compound; space group; case; theory; remark; result
cubic PtAl2; Fm-3m; substitutional vanadium on the Al site, rich limits set by the pure elements or spontaneous vacancies, ignoring other compounds; optB86b-vdW on r2SCAN geometries; not checked against measurements; "V impurity formation energy in the Pt-rich limit, referenced to bulk V 0.30 eV; V impurity formation energy in the Al-rich limit, referenced to bulk V 1.63 eV"
IrAl; Pm-3m; I trapped at a vacancy of Ir, I next to 8 Al and 6 Ir, including the vacancy's formation, I taken from I2 gas, removed Ir referred to the pure element; RPBE on rescaled r2SCAN geometries; "not checked against measurements; the real crystal is probably full of vacancies, unlike this ideal one"; "solution energy without ZPE correction 7.81 eV; solution energy including r2SCAN zero-point energy 7.83 eV"
cubic Ni3Si; Pm-3m; substitutional K on the Ni site, rich limits set by the pure elements or spontaneous vacancies, ignoring other compounds; PBEsol on r2SCAN geometries; not checked against measurements; "K impurity formation energy in the Ni-rich limit, referenced to bulk K 6.81 eV; K impurity formation energy in the Si-rich limit, referenced to bulk K 6.11 eV"
cubic Nb; Im-3m; F at an interstitial site, most stable site, F next to 6 Nb, F taken from HF with release of H2; PBEsol on rescaled r2SCAN geometries; not checked against measurements; "solution energy without ZPE correction 1.08 eV; solution energy including r2SCAN zero-point energy 1.02 eV"
amorphous SiO2 of low density; -; one NO molecule, at one cell's lowest site, centred 3.11 Å from the nearest atom of the undisturbed glass, closest contact N to O 2.94 Å; rev-vdW-DF2 on r2SCAN+rVV10 geometries; "not checked against measurements; the glass is a bond-switching model; the search can miss sites where the gas takes an electron or reacts"; ΔE_sol (free gas → dissolved state, negative if exothermic) -0.27 eV
added Ir atom in a-Al2SiO5; -; charge -1, Fermi level at mid-gap, mean over cells' lowest sites; HSE06 on r2SCAN geometries; "not checked against measurements; a learned potential made the glass"; insertion energy relative to an isolated Ir atom -1.62 eV
orthorhombic RhSi; Pnma; substitutional Ge on the Si site; PBEsol on r2SCAN geometries; not checked against measurements; Ge impurity formation energy, referenced to bulk Ge and bulk Si 0.67 eV
cubic Mo3Si; Pm-3n; substitutional Ru on the Si site, rich limits set by the pure elements or spontaneous vacancies, ignoring other compounds; optB86b-vdW on r2SCAN geometries; not checked against measurements; "Ru impurity formation energy in the Mo-rich limit, referenced to bulk Ru 0.49 eV; Ru impurity formation energy in the Si-rich limit, referenced to bulk Ru 1.72 eV"
added Co atom in a-MgSiO3; -; charge +2, Fermi level at mid-gap, mean over cells' lowest sites; HSE06 on r2SCAN geometries; "not checked against measurements; a learned potential made the glass; the glass settled further in some cells"; insertion energy relative to an isolated Co atom -3.19 eV
hexagonal Ti2AlC; P63/mmc; He trapped at a vacancy of Ti, He next to 3 Ti, one Al atom moved from its own site to a site of Ti, including the vacancy's formation, He taken from He gas, removed Ti referred to the pure element; PBEsol on rescaled r2SCAN geometries; not checked against measurements; "solution energy without ZPE correction 5.06 eV; solution energy including r2SCAN zero-point energy 5.11 eV"
Ti2N; P42/mnm; Sb on N's site, rich limits set by the pure elements or spontaneous vacancies, ignoring other compounds; PBEsol on r2SCAN geometries; not checked against measurements; "Sb impurity formation energy in the Ti-rich limit, referenced to bulk Sb 4.67 eV; Sb impurity formation energy in the N-rich limit, referenced to bulk Sb 9.09 eV"
organosilicate glass (SiCOH) with CH3/Si = 1 (Si22C22O33H66 model); -; one Kr atom, at one cell's lowest site, centred 2.09 Å from the nearest atom of the undisturbed glass, closest contact Kr to H 2.81 Å; PBE0-D3(BJ) on r2SCAN+rVV10 geometries; "not checked against measurements; the glass is a bond-switching model"; ΔE_sol (free gas → dissolved state, negative if exothermic) -0.14 eV
hexagonal V2AlC; P63/mmc; substitutional Sn on the vanadium site; r2SCAN; not checked against measurements; Sn impurity formation energy, referenced to bulk Sn and bulk V 4.40 eV
added Ge atom in a-W4N; -; relaxed from the largest voids, mean over sites; RPBE on r2SCAN geometries; "not checked against measurements; a learned potential made the glass"; solution energy referenced to bulk Ge 0.67 eV
interstitial Pb in a-SiN:H with 20 at.% H; -; charge +2, Fermi level at mid-gap, mean over cells' lowest sites; DD-PBE0 on r2SCAN geometries; "not checked against measurements; the glass is a bond-switching model; the guest binds to a flaw of the glass in some cells"; insertion energy relative to an isolated Pb atom -0.51 eV
cubic HfC; Fm-3m; substitutional Mg on the Hf site; r2SCAN; not checked against measurements; Mg impurity formation energy, referenced to bulk Mg and bulk Hf 4.66 eV
Zr; P63/mmc; Bi on Zr's site; optB86b-vdW on r2SCAN geometries; not checked against measurements; solution energy of Bi relative to bulk Bi -0.70 eV
an extra Y atom in amorphous TiB2; -; relaxed from the largest voids, mean over sites; r2SCAN; "not checked against measurements; a learned potential made the glass; the glass settled further at some sites"; solution energy referenced to bulk Y -1.32 eV
added La atom in a-Nb2O5; -; charge +3, Fermi level at mid-gap, mean over cells' lowest sites; HSE06 on r2SCAN geometries; "not checked against measurements; a learned potential made the glass; the glass settled further in some cells"; insertion energy relative to an isolated La atom -13.16 eV
cubic CoSi2; Fm-3m; F at an interstitial site, most stable site, F taken from HF with release of H2; PBEsol on rescaled r2SCAN geometries; not checked against measurements; "solution energy without ZPE correction 2.22 eV; solution energy including r2SCAN zero-point energy 2.16 eV"
orthorhombic TiSi2; Fddd; substitutional Ir on the Si site; PBEsol on r2SCAN geometries; not checked against measurements; Ir impurity formation energy, referenced to bulk Ir and bulk Si 1.16 eV
single Ni interstitial in densified amorphous SiO2; -; charge +3, Fermi level at mid-gap, mean over cells' lowest sites; HSE06 on r2SCAN geometries; "not checked against measurements; the glass is a bond-switching model; charge or spin leaves the guest in some cells; an electronic state is unsure"; insertion energy relative to an isolated Ni atom 3.57 eV
an extra Pt atom in amorphous Zr41Si11N48; -; relaxed from the largest voids, mean over sites; PBEsol on r2SCAN geometries; "not checked against measurements; a learned potential made the glass"; solution energy referenced to bulk Pt -0.62 eV
added Al atom in a-GeSe2; -; charge +3, Fermi level at mid-gap, mean over cells' lowest sites; DD-PBE0 on r2SCAN geometries; "not checked against measurements; a learned potential made the glass; the guest binds to a flaw of the glass in some cells"; insertion energy relative to an isolated Al atom -2.97 eV
cubic NiSi2; Fm-3m; substitutional Ge on the Si site; r2SCAN; not checked against measurements; Ge impurity formation energy, referenced to bulk Ge and bulk Si 0.54 eV
added Pd atom in a-Ru50Zr50; -; relaxed from the largest voids, mean over sites; PBEsol on r2SCAN geometries; "not checked against measurements; a learned potential made the glass"; "solution energy referenced to bulk Pd -0.73 eV; saddle-point energy of the lowest-barrier hop relative to bulk Pd 0.37 eV"
an extra Mn atom in fluorosilicate glass (SiOF) with 7% F; -; charge +2, Fermi level at mid-gap, mean over cells' lowest sites; r2SCAN+rVV10 on r2SCAN geometries; "not checked against measurements; the glass is a bond-switching model"; "solution energy referenced to bulk Mn 1.93 eV; insertion energy relative to an isolated Mn atom -1.53 eV"
hexagonal Ti5Si3; P63/mcm; substitutional Ca on the Si site; RPBE on r2SCAN geometries; not checked against measurements; Ca impurity formation energy, referenced to bulk Ca and bulk Si 6.03 eV
cubic AuAl2; Fm-3m; substitutional Ru on the Au site, rich limits set by the pure elements or spontaneous vacancies, ignoring other compounds; RPBE on r2SCAN geometries; not checked against measurements; "Ru impurity formation energy in the Au-rich limit, referenced to bulk Ru 0.03 eV; Ru impurity formation energy in the Al-rich limit, referenced to bulk Ru -1.22 eV"
added Pd atom in a-Si3N4; -; charge 0, mean over cells' lowest sites; r2SCAN+rVV10 on r2SCAN geometries; "not checked against measurements; a learned potential made the glass; the guest binds to a flaw of the glass in some cells; the glass settled further in some cells"; "solution energy referenced to bulk Pd 1.01 eV; insertion energy relative to an isolated Pd atom -3.43 eV"
amorphous GeSe; -; one He atom, at one cell's lowest site, centred 2.96 Å from the nearest atom of the undisturbed glass, closest contact He to Se 3.08 Å; rev-vdW-DF2 on r2SCAN+rVV10 geometries; "not checked against measurements; a learned potential made the glass"; ΔE_sol (free gas → dissolved state, negative if exothermic) 0.07 eV
added Mg atom in a-Si4O5N2; -; charge +1, Fermi level at mid-gap, mean over cells' lowest sites; r2SCAN+rVV10 on r2SCAN geometries; "not checked against measurements; a learned potential made the glass"; "solution energy referenced to bulk Mg -0.03 eV; insertion energy relative to an isolated Mg atom -1.84 eV"